Computed values

formula; space group; system; method; remark; result
tetragonal Mg6AgZn; I4/mmm, no. 139; -; LAK; -; density of states within about 0.2 eV of the Fermi energy 0.287 states/eV per atom
monoclinic CuAl3; P2/c, no. 13; -; DFT-PBEsol; -; density of states within about 0.2 eV of the Fermi energy 0.343 states/eV per atom
tetragonal ordered PtNiGe0.5Si0.5; P4mm, no. 99; -; DFT-PBEsol; -; "density of states within about 0.2 eV of the Fermi energy 0.129 states/eV per atom; Voigt–Reuss–Hill shear modulus 60.94 GPa; Young's modulus (Voigt–Reuss–Hill average) 167.4 GPa; single-crystal elastic constant C11 278.9 GPa; single-crystal elastic constant C12 192.0 GPa; single-crystal elastic constant C13 171.5 GPa"
tetragonal Zr4CdGa; I422, no. 97; -2% uniaxial strain along [110]; OFR2; -; density of states within about 0.2 eV of the Fermi energy 1.247 states/eV per atom
hexagonal GaP; P6_3/mmc, no. 194; at 2 GPa; DFT-HSE06; -; "density of states within about 0.2 eV of the Fermi energy 0.257 states/eV per atom; average electron speed at the Fermi level 7.871 10⁵ m/s"
rhombohedral WAl5; R32, no. 155; +1.2% uniaxial strain along [1-100]; PBEsol+SOC; -; density of states within about 0.2 eV of the Fermi energy 0.264 states/eV per atom
cubic SrBaAgBi; F-43m, no. 216; on the lattice of SrCaAgBi; DFT-PBEsol; doubtful; density of states within about 0.2 eV of the Fermi energy 0.078 states/eV per atom
ScCu5; P6/mmm; -; mBEEF; -; density of states within about 0.2 eV of the Fermi energy 0.541 states/eV per atom
TiNbRu2; P4/mmm; +3.6% shear strain between [100] and [001]; AM05; -; "density of states within about 0.2 eV of the Fermi energy 0.995 states/eV per atom; average electron speed at the Fermi level 3.276 10⁵ m/s; strain energy 5.465 meV atom⁻¹; shearing stress 3.247 GPa"
orthorhombic TiTaRu2; Cmcm, no. 63; -; DFT-HSE06; doubtful: the average over energy may be far from the value at the Fermi level itself, and can even change the other way; density of states within about 0.2 eV of the Fermi energy 0.585 states/eV per atom
rhombohedral Co2NiGe2; R3m, no. 160; -0.8% uniaxial strain along [11-20]; r2SCAN+SOC; -; density of states within about 0.2 eV of the Fermi energy 0.488 states/eV per atom
tetragonal NbPtAl2; P4/mmm, no. 123; -; SCAN; -; "density of states within about 0.2 eV of the Fermi energy 0.462 states/eV per atom; average electron speed at the Fermi level 4.705 10⁵ m/s"
tetragonal AgPdSn2; P4/mmm, no. 123; -; BLYP; -; "density of states within about 0.2 eV of the Fermi energy 0.404 states/eV per atom; average electron speed at the Fermi level 7.699 10⁵ m/s"
rhombohedral LaLuPS; R3m, no. 160; -; optB88-vdW; -; "density of states within about 0.2 eV of the Fermi energy 0.348 states/eV per atom; average electron speed at the Fermi level 6.613 10⁵ m/s"
W2SiGe; Cmmm; on the lattice of Ti2SiGe; DFT-HSE06; -; "density of states within about 0.2 eV of the Fermi energy 0.592 states/eV per atom; average electron speed at the Fermi level 6.913 10⁵ m/s"
Fe2Ga3; P-3m1; -; WC; -; "density of states within about 0.2 eV of the Fermi energy 0.595 states/eV per atom; electron spin polarization in an energy window around EF -48.91 %; maximum spin magnetic moment on a single atom 1.951 μB"